DFT results

Task: estimate the PBEsol result for Si_{Ge} (site 4 of 4) in triclinic gadolinium pyrogermanate (P1, #1) (1 in 8).
Answer: ΔE_sub -3.46 eV

Task: estimate the PET-OMAD-S (machine-learned potential) result for vanadium at the Hf position (14-fold site) in monoclinic Hf4NiGe4 (C2/m, #12) (1 in 12).
Answer: ΔE_sub 1.49 eV

Q: What does r2SCAN+SOC give for Lu_{La} in trigonal La2Zn3Al6 (P31m, #157) (1 in 6) (remark: doubtful: it includes the strain energy of another functional's geometry)?
A: The ΔE_sub is 0.79 eV.

Task: estimate the MACE-MPA-0 (machine-learned potential) result for Hf_{La} in trigonal LaPdZn (P31m, #157) (1 in 9).
Answer: ΔE_sub 0.91 eV

Q: What does r2SCAN+SOC give for Pb_{Ag} in orthorhombic AgCu4Al3 (Pmma, #51) (1 in 4) (remark: doubtful: it includes the strain energy of another functional's geometry)?
A: The ΔE_sub is 1.81 eV.

Task: estimate the PBEsol result for Au_{Si} (site 2 of 2) in two-layer pseudowollastonite (calcium metasilicate) (C2/c, #15) (1 in 6).
Answer: ΔE_sub 11.08 eV

Q: What does HSE06 give for As substituting for Ge (site 1 of 3) in Rh5Ge7 (I4mm) (1 in 21)?
A: The ΔE_sub is -0.28 eV.

Task: estimate the PBEsol result for Mn_{Ni} in hexagonal nickel nitride (P6_322, #182) (1 in 18).
Answer: ΔE_sub -0.37 eV

Task: estimate the r2SCAN result for vanadium at the Nb position in trigonal Zr3Ti2NbN6 (P3m1, #156) (1 in 4) (remark: doubtful: the cells may differ in a second way, such as a distortion that only some of them made, so their differences needn't come from the stated change).
Answer: ΔE_sub -0.16 eV

Task: estimate the MACE-MPA-0 (machine-learned potential) result for Ru substituting for Ir in La2MnIr3 (R-3m) (1 in 12).
Answer: ΔE_sub 0.90 eV

Q: What does PET-OMat-S (machine-learned potential) give for Cu_{Rh} in cubic Nb3Rh (Pm-3n, #223) (1 in 8)?
A: The ΔE_sub is 1.67 eV.

Task: estimate the BEEF-vdW result for F_{C} (site 3 of 5) in rhombohedral HfZr3MoC5 (R3m, #160) (1 in 15) (remark: doubtful: it includes the strain energy of another functional's geometry).
Answer: ΔE_sub -3.31 eV

Task: estimate the SevenNet-l3i5 (machine-learned potential) result for Co substituting for Ni (4-fold site) in Y2RhNi3Ga4 (C222) (1 in 9).
Answer: ΔE_sub 0.28 eV

Task: estimate the HSE06 result for K_{Sr} in cubic perovskite strontium ferrate(IV) (Pm-3m, #221) (1 in 8).
Answer: ΔE_sub 4.83 eV

Q: What does MACE-MPA-0 (machine-learned potential) give for Ge substituting for Bi in Bi2Al4O9 (Pbam) (1 in 4)?
A: The ΔE_sub is 0.40 eV.

Q: What does HSE06 give for Sn_{Ga} in cubic In3GaBi4 (P-43m, #215) (1 in 4)?
A: The ΔE_sub is 0.02 eV.